Calculated properties

## amorphous indium gallium oxide with an atomic In:Ga ratio of 1:2, Ga atom (bonded to 6 O; to 5 O without the defect; 3.04 Å from the defect) at an O vacancy (charge +2; the missing O was bonded to 1 In and 2 Ga; nearest metals Ga at 1.7 Å, Ga at 2.0 Å, In at 2.5 Å, Ga at 3.0 Å and Ga at 3.0 Å)
LAK on r²SCAN geometries results
remark: such values missed their lab check; a learned potential made the glass
⁷¹Ga NMR quadrupolar coupling parameter C_Q: 22.4 MHz

## cubic diamond (carbon), B_C–Ge_C complex, charge 0, spin 1/2, about C3v symmetry, nucleus: C with 4 C at 1.52 to 1.55 Å, 5.35 Å from the atom with the most spin, mean of 3 alike
r²SCAN on HSE06 geometries results
remark: in a test radical the isotropic part was over 25% off the all-electron value
isotropic ¹³C hyperfine coupling constant: 3.70 MHz
dipolar part of the ¹³C hyperfine interaction, (A∥ − A_iso)/2: 1.11 MHz

## the reaction Ti(N(CH3)2)4(g) + Si2H6(g) → TiSi2(s) + 2 HN(CH3)2(g) + 2 CH3NCH2(g) + 3 H2(g)
ωB97M-V with measured sublimation enthalpies and rev-vdW-DF2's formation energy of the solid results
remark: this method missed its lab check
ΔrH(298 K): 1.00 eV

## gaseous InMe2(OMe), name: methoxodimethylindium
binary-encounter-Bethe (BEB) theory on Hartree-Fock orbitals with an ωB97M-V threshold results
remark: not checked against measurements
rate coefficient for ionization by electron impact (Maxwell–Boltzmann distribution, k_BT_e = 2 eV): 4.6e-16 m³/s
rate coefficient for ionization by electron impact (Maxwell–Boltzmann distribution, k_BT_e = 3 eV): 3.3e-15 m³/s
rate coefficient for ionization by electron impact (Maxwell–Boltzmann distribution, k_BT_e = 5 eV): 2e-14 m³/s

## gas-phase dissociative ionization e⁻ + BMe2(CH2SiMe3) → BMe(CH2SiMe3)⁺ + CH3 + 2 e⁻
CCSD(T)//ωB97X-D3(BJ) results
remark: not checked against measurements
thermodynamic threshold energy at 0 K: 9.90 eV

## monoclinic ZrO2 (space group P21/c), Si on Zr's site next to interstitial O, charge +1, spin 1/2, about C1 symmetry, nucleus: Zr with 7 O at 2.06 to 2.25 Å, 3.01 Å from the atom with the most spin
PBEsol on HSE06 geometries results
∫(ρ↑ − ρ↓) dV over the atom's Voronoi cell: 0.003 electrons

## amorphous indium gallium oxide with an atomic In:Ga ratio of 2:1, O atom (neighbours Ga at 1.88 Å (which has 5 O), In at 2.03 Å (4 O), In at 2.28 Å (6 O), In at 2.31 Å (6 O); 3.87 Å from the defect) at an O vacancy (charge +2; the missing O was bonded to 2 In and 1 Ga; nearest metals Ga at 2.0 Å, In at 2.0 Å, In at 2.5 Å, In at 3.4 Å and In at 3.4 Å), spectrum broadened by 1 eV, photon energies calibrated using the experimental ZnO peak
LAK with a full core hole on r²SCAN geometries results
remark: not checked against measurements; a learned potential made the glass
O K-edge absorption cross section at the 1st of 4 peaks: 0.76 Mb
σ_peak (O K-edge, 2nd of 4 peaks): 0.68 Mb
σ_abs at the 3rd of 4 O K-edge peaks: 0.89 Mb
peak absorption cross section σ_peak at the oxygen K edge (4th peak out of 4): 0.62 Mb

## entrance-channel complex of the gas-phase SiCl3OH + H2O → SiCl2(OH)2 + HCl protolysis, singlet spin state
ωB97M-V//ωB97X-D3(BJ) results
remark: not checked against measurements
ΔH_298 with respect to the isolated reactants: -30.2 kJ mol⁻¹

## initially clean TiN(100) in which N is replaced by 3 Cl, 1.4 per square nanometre, recoil ejection of TiCl from the surface, TiCl with its shared ligands kicked outward normal to the surface, its Ti bonded to 4 surface N atoms and its Cl atoms making 3 bonds to surface Ti, Ti 2.53 Å under the uppermost atom, 0.71 nm², 0 K
r²SCAN molecular dynamics results
remark: not checked against measurements; it passes close to another atom; the threshold for a recoil of one of its atoms alone could be quite different
recoil energy threshold for removal of Ti as TiCl3: 9.51 eV

## θ-TaN(0001) terminated by a full layer of NH at the sites of the next N layer, reaction N-TaCl4* + H → N-TaCl3* + HCl (ligand's removal by a hydrogen atom; following N-H* + TaCl5 → N-TaCl4* + HCl; the grafted Ta is bonded to one N of the surface), cell cross-section 0.89 nm² parallel to the surface
r²SCAN+rVV10 results
remark: not checked against measurements; its electronic state is in doubt; other bonds change too
energy change on going from the separated reactants to the separated products: -2.52 eV

## bixbyite indium sesquioxide, Ru_In center, S6-symmetric In site, charge +2, 3 unpaired electrons, free-carrier scattering excluded, 1×10²⁰ defects cm⁻³
r²SCAN + T-matrix and Boltzmann transport results
remark: this method missed its lab check on dopants that give free carriers; leaves out scattering by the defect's spin or reorientation; the change in the bonds probably reaches beyond the atoms calculated
⟨τph-def⁻¹⟩ at 0.5 THz (mass difference only): 0.00022 ns⁻¹
⟨τph-def⁻¹⟩ at 1 THz (mass difference only): 0.0036 ns⁻¹
⟨τph-def⁻¹⟩ at 1.5 THz (mass difference only): 0.020 ns⁻¹
⟨τph-def⁻¹⟩ at 2 THz (mass difference only): 0.076 ns⁻¹
⟨τph-def⁻¹⟩ at 3 THz (mass difference only): 1.1 ns⁻¹
⟨τph-def⁻¹⟩ at 4 THz (mass difference only): 1.5 ns⁻¹

## alpha-molybdenum monoboride
LAK results
remark: not checked against measurements
ρ₀λ product along a (constant mean free path approximation): 9.18 ×10⁻¹⁶ Ω m²
(ρ₀λ)_c, constant mean free path: 14.1 ×10⁻¹⁶ Ω m²
directionally averaged resistivity–mean free path product, constant-λ approximation: 10.4 ×10⁻¹⁶ Ω m²

## orthorhombic Hf0.5Zr0.5O2(100) on amorphous SiO2, O vacancy with 2 Al in place of Hf and Zr beside it (charge -2; 1.0 Å into the orthorhombic Hf0.5Zr0.5O2 from the interface; nearest its centre are O at 1.9 Å, Si at 1.9 Å and Al at 2.0 Å) in a stack
PBEsol on HSE06 geometries results
remark: atoms' shifts narrowly missed their lab check; one small model of the interface; the alloy is an ordered stand-in
change in initial-state O 1s binding energy caused by the defect at one atom 1.9 Å from its centre: -0.82 eV
change in initial-state Si 2p binding energy caused by the defect at one atom 1.9 Å from its centre: -1.39 eV
change in initial-state O 1s binding energy caused by the defect at one atom 2.1 Å from its centre: -0.57 eV
change in O 1s binding energy on introducing the defect (initial-state model, single-atom value, 3rd highest among 3 kinds of site 2.6 Å from the defect centre): -0.59 eV
defect-induced initial-state O 1s binding-energy shift for one atom 2.6 Å from the defect center (2nd highest value among 3 site types at that distance): -0.48 eV
change in O 1s binding energy on introducing the defect (initial-state model, single-atom value, highest among 3 kinds of site 2.6 Å from the defect centre): -0.41 eV

## reaction Zr(CH3)2Cp2(g) + 2/3 Si3H8(g) → ZrSi2(s) + CpH(g) + 7/2 C2H4(g) + 2/3 H2(g)
optB88-vdW//rev-vdW-DF2 results
remark: this method missed its lab check, putting depositions too far uphill
electronic reaction energy ΔEr: 1.11 eV
Gibbs reaction energy at 200 °C, all gases at 1 bar each: -1.04 eV
Gibbs reaction energy at 300 °C, all gases at 1 bar each: -1.51 eV
Gibbs reaction energy at 400 °C, all gases at 1 bar each: -1.97 eV

## aqueous acid attack by H3O⁺ on cluster-modeled V2O5 (VO(OH)2-OVO(OH)2) with hydrolytic V-O bond rupture, 3 additional explicit water molecules, 1 M etchant, hydrolysis
ωB97M-V/SMD//B3LYP-D4 results
remark: this method missed its lab check; the metal has fewer neighbors than in many solids, so may react far more easily than its film; the metal may hold too few waters; ωB97M-V's barriers on metals are below measured ones; forms with a further bridge, which can be much lower, were left out
gas-phase electronic energy component of the Gibbs free energy of activation at 25 °C: -20.3 kJ mol⁻¹
continuum solvation term of the activation Gibbs energy ΔG‡ at 25 °C: 4.4 kJ mol⁻¹
zero-point energy contribution to the Gibbs free energy of activation at 25 °C: 18.1 kJ mol⁻¹
thermal enthalpy contribution to the Gibbs free energy of activation at 25 °C: -5.7 kJ mol⁻¹

## short-circuited TiN(111)/Hf0.5Zr0.5O2(001)/TiN(111) capacitor with a polar Pca2_1 film and Ti-terminated electrodes, 8 cation planes thick, ordered alloy, rock-salt TiN strained to fit the film, abrupt single-domain model, polarization counted from cubic fluorite, with Y in place of all the outermost cations and 1/2 O removed for each outermost cation at its top interface, at the bottom electrode
PBEsol on r²SCAN+rVV10 geometries results
remark: the same calculation in r2SCAN+rVV10 missed its lab check; includes any change in the interface's bonding
n-type Schottky barrier for P away from the electrode relative to P toward it: 0.39 eV

## wurtzite GaN (space group P63mc), Li on Ga's site next to Zn on Ga's site, charge -1, spin 1, about Cs symmetry, nucleus: N with 3 Ga at 1.95 Å and 1 Li at 2.28 Å, with the most spin
r²SCAN on HSE06 geometries results
¹⁴N quadrupole coupling constant e²qQ/h: 3.41 MHz
∫(ρ↑ − ρ↓) dV over the atom's Voronoi cell: 0.670 electrons

## reactant complex of the gas-phase protolysis MoH2(EtCp)2 + HCl → MoH(EtCp)2Cl + H2, singlet spin state
ωB97M-V//ωB97X-D3(BJ) results
remark: not checked against measurements
ΔH_298 with respect to the isolated reactants: -35.1 kJ mol⁻¹

## HfF4(100) carrying one additional HfF4 formula unit, reaction HfH3* + F* → HfH3F(g) at the added Hf atom (originally bonded to 6 F), simulation cell with a 1.52 nm² cross-section parallel to the surface
rev-vdW-DF2//r²SCAN+rVV10 results
remark: not checked against measurements
desorption energy of the etching product: 2.21 eV

## amorphous indium zinc oxide with an atomic In:Zn ratio of 2:1, O atom (bonded to 4 In at 2.12 to 2.55 Å), quenched structure 6, no defects
r2SCAN results
remark: such values missed their lab check; a learned potential made the glass
¹⁷O quadrupolar coupling constant C_Q: 2.02 MHz
quadrupolar asymmetry: 0.57

## dissociation of Ru(acac)3* into Ru(acac)2* and acac* on Ru(0001) with 13.2 preadsorbed Al atoms per nm², 1.59 nm² cell, acac: acetylacetonate
rev-vdW-DF2 results
remark: this method missed its lab check on clean surfaces' barriers; the surface itself rearranges; the search may have missed a lower arrangement of the layer; DFT didn't follow the whole path
forward activation barrier from the adsorbed reactant: 0.36 eV
apparent activation barrier, referenced to the gas-phase reactant: -2.23 eV

## amorphous In-Ga-Zn oxide (In:Ga:Zn = 2:1:1), O atom (bonded to 2 In, 1 Ga and 1 Zn; 3.73 Å from the defect) at an O vacancy (charge +2; the missing O was bonded to 1 In, 2 Ga and 1 Zn; nearest metals In at 1.9 Å, Ga at 2.2 Å, Zn at 2.2 Å, Ga at 2.3 Å and Zn at 2.9 Å)
LAK on r²SCAN geometries results
remark: such values missed their lab check; a learned potential made the glass
¹⁷O quadrupolar coupling constant C_Q: 1.97 MHz

## α-cristobalite SiO2(101) with a single-silanol density of 4.9 nm⁻², band of the Hf-N stretch of NH bonded to Hf and N (mixed with the motion of the slab's own bonds; one mode per cell) at the reacting site after the step O-HfCl3* + Me2NNH2 → O-HfCl2(NHNMe2)* + HCl (earlier: HfCl4 binds at O-H and loses Cl as HCl), cell covering 1.6 square nanometres
PBEsol results
remark: not checked against measurements; the product may have lower forms; less sure, as it couples to atoms that were held; rough, from few k-points
IR intensity per cell summed over both in-plane directions: 44 km/mol

## Si2H6* dissociation to 2 SiH3* on Mo(321) pre-covered with 6.3 I atoms/nm², 1.11 nm² of surface per periodic cell
optB88-vdW//rev-vdW-DF2 results
remark: not checked against measurements; the layer rearranges into a higher form than its reference, and a lower one may exist; an adsorbate has partly split; an adsorbed state may be short-lived; it may split as it lands
reaction energy E_rxn, non-interacting separate adsorbates: -1.48 eV

## ordered Sc0.125Al0.875N (space group #8), Ir_Sc center, ordered structure, atoms exchanged with the bulk elements
HSE06 results
remark: a hybrid suits this metal reservoir poorly; not checked against measurements
defect formation energy of the -2 charge state for EF at the valence band edge: 15.01 eV
defect formation energy of the -3 charge state for EF at the valence band edge: 20.12 eV
defect formation energy of the -4 charge state for EF at the valence band edge: 25.41 eV

## bare Au(111), ordered monolayer of the carboxylic acid C7H6O2 (R-COOH → RCOO* + ½ H2, R = phenyl)
r²SCAN+rVV10 on rev-vdW-DF2 geometries results
remark: this kind of calculation missed its lab check; without the herringbone reconstruction
grafting density giving the lowest per-molecule energy (of 3.43, 3.92 and 4.58): 4.58 molecules/nm²

## the transition state of the gas-phase addition MoOCl4 + H2S → Mo(OH)(SH)Cl4, singlet path
ωB97X-D3(BJ) results
imaginary frequency ν‡ (absolute value): 1052 1/cm
sum of Hirshfeld charges on the atoms of the first reactant: -0.02 e

## CH3C adsorbed on Al/Cu-terminated θ-CuAl2(101)
rev-vdW-DF2 results
Bader net charge Q_ads: -1.53 e
adsorption-induced work function shift Δφ for a surface area of 1.41 nm² per adsorbate: -0.12 eV
highest adsorbate normal-mode frequency (harmonic approximation): 2962 1/cm

## protolytic elimination of HF from SiF4 + CH3CH(CH3)OH to form SiF3OCH(CH3)2 in the gas phase
r²SCAN-D4//ωB97X-D3(BJ) results
H(products) − H(reactants) at 298 K: 26.7 kJ mol⁻¹

## Ge vacancy near the SiO2 interface with fully relaxed (001)-oriented Si0.25Ge0.75, depth in Si0.25Ge0.75 = 9.0 Å relative to interface 2, first-shell neighbours 3×Ge, 1×Si
HSE06 results
remark: one site in one model; a nearby site is lower; a lower state of another sort isn't counted; this method missed its lab check
Et − Ev (0/-1), Si0.25Ge0.75: 0.17 eV
trap depth below the Si0.25Ge0.75 conduction band edge, 0/-1 transition: 0.66 eV
(0/-1) charge transition level above the VBM of amorphous SiO2: 4.53 eV
depth of the (0/-1) defect level below the conduction band edge of amorphous SiO2: 2.94 eV

## non-crystalline In–Ga–Zn oxide with [In]:[Ga]:[Zn] = 3:2:1, Ga atom (bonded to 4 O; 3.77 Å from the defect) at an O vacancy holding one H (charge +1; as H on metal; the missing O was bonded to 1 In, 1 Ga and 1 Zn; nearest metals Ga at 1.8 Å, Zn at 1.9 Å, In at 2.3 Å, Ga at 3.2 Å and Ga at 3.5 Å)
r2SCAN results
remark: such values missed their lab check; a learned potential made the glass
⁷¹Ga NMR quadrupolar coupling parameter C_Q: -18.2 MHz
quadrupolar asymmetry: 0.32

## bond-breaking step HCOOH* → HCOO* + hydrogen adatom on iridium (111) with a preadsorbed CO density of 3.9 nm⁻², 1.03 nm² of surface per periodic cell
r²SCAN+rVV10//rev-vdW-DF2 results
remark: not checked against measurements
reaction energy E_rxn, non-interacting separate adsorbates: -0.59 eV